With r2SCAN meta-GGA, we obtain for the As_Ge substitutional defect with 3 Ti, 2 Ge and 1 Si neighbours in the a-Ti0.33(Si,Ge)0.67 contact layer on Si0.5Ge0.5 (site 5 of sample 4) a volume increase due to the dopant of -0.636 Å3, an energy remaining after the dopant is removed of 0.00089 eV and a magnitude of the volume change remaining once the dopant is removed of 0.35 Å3.
With PET-MAD (a learned potential), we obtain for the vacancy-containing Σ3(112) Cu grain boundary (large-volume atomic site vacant) a segregation energy per point defect of -1.01 eV, a grain-boundary energy γ_GB of 0.841 J/m² and a GB excess volume of 0.211 Å.
Calculations on substitutional Se on Si site 3 (3 Ti and 3 Si neighbors) in layer 1 of the a-Ti0.50Si0.50/Si interface (sample 23) with a tunnelling model on r2SCAN (VASP, relaxed) yield a log10(contact resistivity in ohm-cm²) of -9.09.
Calculations on Al migration along the Si⁰–Si²⁺–O path at a rough Si(001)/SiO2 interface (entry 8, Si–Si bond length 2.30 Å, Si–O–Si bond angle 132°) with PET-MAD (a learned potential) yield a reaction energy of the hop of -0.659 eV and a migration energy barrier of 1.21 eV.